1. an O vacancy near the interface of Al2O3 on GaN(0001), 2.9 Å into the amorphous Al2O3 from interface 2, the N face, (000-1), of GaN against Al2O3, at a site bonded to 3 Al: HSE06 hybrid DFT (remark: one site in one model; a metastable level; this method missed its lab check) vertical transition level relative to the valence band maximum of GaN, q = +1 → 0 2.65 eV, relaxation energy after the vertical transition from charge +1 to 0 1.35 eV, vertical transition level relative to the valence band maximum of GaN, q = 0 → +1 0.07 eV, relaxation energy after the vertical transition from charge 0 to +1 1.24 eV, total mass-weighted displacement, +1/0 1.8 amu^½ Å
2. interstitial hydrogen close to the interface between Al<sub>2</sub>SiO<sub>5</sub> and GaN(0001), 5.1 Å into the GaN from interface 2, the N face, (000-1), of GaN against Al2SiO5, bonded to 1 Ga + 1 N at charge +1, bonded to 3 Ga at charge -1: HSE06 hybrid DFT (remark: one site in one model; one charge is only metastable; this method missed its lab check; includes rebonding) vertical transition level relative to the valence band maximum of GaN, q = 0 → +1 -0.03 eV, relaxation energy after the vertical transition from charge 0 to +1 3.67 eV, total mass-weighted displacement, +1/0 7.0 amu^½ Å
3. V_N near the SiO<sub>2</sub>/GaN(1-100) interface, 0.6 Å from interface 2 on the GaN side, at a site with 3 Ga and 1 Si nearest neighbours: HSE06 hybrid DFT (remark: one site in one model; a metastable level; the defect moves or rebonds away from this site; this method missed its lab check; includes rebonding) vertical transition level relative to the valence band maximum of GaN, q = 0 → +1 1.68 eV, relaxation energy after the vertical transition from charge 0 to +1 1.50 eV, total mass-weighted displacement, +1/0 7.1 amu^½ Å
4. an N vacancy near the interface of pseudomorphic Al0.25Ga0.75N on GaN(0001), 1.6 Å into the Al0.25Ga0.75N from interface 2, the N face, (000-1), of GaN against Al0.25Ga0.75N, at a site bonded to 1 Al + 3 Ga: HSE06 hybrid DFT (remark: one site in one model; a metastable level; this method missed its lab check) vertical transition level relative to the valence band maximum of GaN, q = +2 → +1 1.39 eV, relaxation energy after the vertical transition from charge +2 to +1 1.00 eV, vertical transition level relative to the valence band maximum of GaN, q = +1 → +2 -0.33 eV, relaxation energy after the vertical transition from charge +1 to +2 0.72 eV, total mass-weighted displacement, +2/+1 3.7 amu^½ Å
5. vacant N site near the interface of Si<sub>3</sub>N<sub>4</sub> on both polar faces of GaN, interface 1, GaN (0001) (Ga face)/amorphous Si<sub>3</sub>N<sub>4</sub>, d = 5.5 Å into the Si<sub>3</sub>N<sub>4</sub>, site bonded to 3 Si atoms: HSE06 hybrid DFT (remark: one site in one model; a metastable level; includes a wider rearrangement of the stack; the defect moves or rebonds away from this site; not converged with the cell's size; this method missed its lab check; includes rebonding) vertical transition level relative to the valence band maximum of GaN, q = 0 → -1 2.94 eV, relaxation energy after the vertical transition from charge 0 to -1 1.24 eV, vertical transition level relative to the valence band maximum of GaN, q = -1 → 0 1.18 eV, relaxation energy after the vertical transition from charge -1 to 0 0.53 eV, total mass-weighted displacement, 0/-1 19.2 amu^½ Å